Calculated properties

amorphous InGaZnO4 with a low mass density of 4.75 g cm⁻³, O atom (bonded to 2 In and 1 Zn at 1.89 to 2.09 Å), defect-free, quenched sample 3 / r2SCAN meta-GGA (remark: such values missed their lab check; a learned potential made the glass) / quadrupole coupling C_Q of ¹⁷O: 5.25 MHz / field-gradient asymmetry η: 0.51